1. ZnCu2GeTe4 (I-42m, no. 121), +2.25% shear strain between [001] and [100]: SOGGA E_strain 1.442 meV/atom, shear stress component 0.765 GPa
2. Ti2CuAl2 (R3m), +2% uniaxial strain along [0001]: PET-OMAD-S (machine-learned potential) E_strain 2.980 meV/atom, uniaxial stress σ (positive in tension) 2.975 GPa
3. Ga2Cu2ZrHf (P-6m2, no. 187), +0.5% uniaxial strain along [0001]: MACE-MPA-0 (machine-learned potential) E_strain 0.126 meV/atom, uniaxial stress σ (positive in tension) 0.497 GPa
4. monoclinic NbAlO4, -0.75% uniaxial strain along [010]: PET-MAD-S 1.6+D3(BJ) (machine-learned potential) E_strain 0.548 meV/atom, uniaxial stress σ (positive in tension) -2.058 GPa
5. SiO2 (P212121), -0.5% biaxial strain in the (001) plane: Tersoff (force field) E_strain 0.154 meV/atom, half-trace of the in-plane stress tensor (compression negative) -0.332 GPa
6. CeAuOS (Cmme), +1.8% shear strain between [010] and [001]: PET-OMat-S (machine-learned potential) E_strain 0.218 meV/atom, shear stress component 0.209 GPa
7. WNbGe2Si2 (C2/m, no. 12), -0.8% biaxial strain in the (001) plane: PET-MAD-S 1.6 (machine-learned potential) E_strain 2.281 meV/atom, half-trace of the in-plane stress tensor (compression negative) -3.140 GPa
8. PtCo3Fe3Mn (P4mm, no. 99), -3% biaxial strain in the (001) plane, other dimensions held: PET-OMat-S (machine-learned potential) (remark: not the ground state) E_strain 17.67 meV/atom, half-trace of the in-plane stress tensor (compression negative) -5.154 GPa
9. β-MgMoO4 (C2/m), +1.5% uniaxial strain along [100]: r2SCAN E_strain 0.941 meV/atom, uniaxial stress σ (positive in tension) 1.673 GPa
10. Cs2LiYI6 (Fm-3m), +2% uniaxial strain along [110]: r2SCAN E_strain 0.994 meV/atom, uniaxial stress σ (positive in tension) 0.379 GPa
11. Bi2Se3 (P31c), +2% biaxial strain in the (10-10) plane, other dimensions held: r2SCAN E_strain 3.443 meV/atom, half-trace of the in-plane stress tensor (compression negative) 0.888 GPa
12. Pt4WMoSi6 (Pm, no. 6), -1% biaxial strain in the (001) plane: PET-OMAD-S (machine-learned potential) E_strain 3.536 meV/atom, half-trace of the in-plane stress tensor (compression negative) -3.849 GPa
13. Ni5Pt2Fe2Mn (P4/mmm, no. 123), +1% uniaxial strain along [100]: CHGNet 0.3.0 (machine-learned potential) E_strain 0.311 meV/atom, uniaxial stress σ (positive in tension) 0.745 GPa
14. Ga6PAs5 (C2, no. 5), +2% uniaxial strain along [100]: GFN1-xTB (tight binding) E_strain 2.064 meV/atom, uniaxial stress σ (positive in tension) 1.404 GPa
15. ZrAu3NaTe4 (P-42m, no. 111), -3.6% biaxial strain in the (100) plane, other dimensions held: r2SCAN+SOC E_strain 27.86 meV/atom, half-trace of the in-plane stress tensor (compression negative) -4.517 GPa
16. Ni14PtFe (Amm2, no. 38), -1.5% biaxial strain in the (100) plane: MACE-MPA-0 (machine-learned potential) E_strain 7.487 meV/atom, half-trace of the in-plane stress tensor (compression negative) -7.341 GPa
17. InBi2S4I (C2/m, no. 12), -1.5% biaxial strain in the (001) plane: PET-MAD-S 1.6 (machine-learned potential) E_strain 3.088 meV/atom, half-trace of the in-plane stress tensor (compression negative) -1.228 GPa
18. CrW3O12 (Cm, no. 8), +1% biaxial strain in the (001) plane: PBEsol E_strain 0.608 meV/atom, half-trace of the in-plane stress tensor (compression negative) 1.702 GPa
19. Y2Ni4AlSi3 (P-4m2), +0.8% biaxial strain in the (001) plane: r2SCAN E_strain 1.077 meV/atom, half-trace of the in-plane stress tensor (compression negative) 1.561 GPa
20. Al4CuRu (C2/m, no. 12), +3% uniaxial strain along [100], other dimensions held: r2SCAN (remark: doubtful) E_strain 9.701 meV/atom
21. Ba2ScNbO6 (Amm2), -4.5% biaxial strain in the (010) plane, other dimensions held: PBEsol E_strain 70.34 meV/atom, half-trace of the in-plane stress tensor (compression negative) -19.92 GPa
22. FeCoPtNi (P2/m), +2% biaxial strain in the (100) plane, other dimensions held: PET-OMat-S (machine-learned potential) E_strain 13.39 meV/atom, half-trace of the in-plane stress tensor (compression negative) 8.228 GPa
23. Cu5Ta3 (P4/mmm, no. 123), +2.4% biaxial strain in the (001) plane, other dimensions held: MACE-MPA-0 (machine-learned potential) E_strain 16.07 meV/atom, half-trace of the in-plane stress tensor (compression negative) 7.131 GPa
24. Zn2Sr2As3 (C2/m, no. 12), -3.6% biaxial strain in the (001) plane: N12 E_strain 21.86 meV/atom, half-trace of the in-plane stress tensor (compression negative) -4.153 GPa
25. BiCu6SbSe8 (Amm2, no. 38), +3.6% biaxial strain in the (001) plane, other dimensions held: PBEsol E_strain 23.16 meV/atom, half-trace of the in-plane stress tensor (compression negative) 4.245 GPa
26. Pd4MnTi3 (P4/mmm, no. 123), -2.4% biaxial strain in the (001) plane, other dimensions held: PET-OMat-S (machine-learned potential) E_strain 18.84 meV/atom, half-trace of the in-plane stress tensor (compression negative) -8.822 GPa
27. SiBi4Te7 (P-3m1, no. 164), +0.75% biaxial strain in the (0001) plane: GFN1-xTB (tight binding) E_strain 0.441 meV/atom, half-trace of the in-plane stress tensor (compression negative) 0.259 GPa
28. HfSnS4 (C2/m), -1.5% biaxial strain in the (100) plane: r2SCAN+D3(BJ) E_strain 5.539 meV/atom, half-trace of the in-plane stress tensor (compression negative) -2.566 GPa
29. S (Pnnm), +2.4% biaxial strain in the (010) plane, other dimensions held: r2SCAN+D3(BJ) E_strain 1.445 meV/atom, half-trace of the in-plane stress tensor (compression negative) 0.506 GPa
30. SnZn2Ag4SiO8 (P1, no. 1), -0.8% biaxial strain in the (100) plane: r2SCAN E_strain 0.779 meV/atom, half-trace of the in-plane stress tensor (compression negative) -0.974 GPa
31. Y2NiAl4Ge2 (I4/mmm), -3.6% biaxial strain in the (110) plane, other dimensions held: PBEsol E_strain 40.94 meV/atom, half-trace of the in-plane stress tensor (compression negative) -10.98 GPa
32. ilmenite-type ZnSiO3 (R-3), +2% biaxial strain in the (10-10) plane, other dimensions held: rigid-ion Morse (force field) E_strain 9.383 meV/atom, half-trace of the in-plane stress tensor (compression negative) 7.637 GPa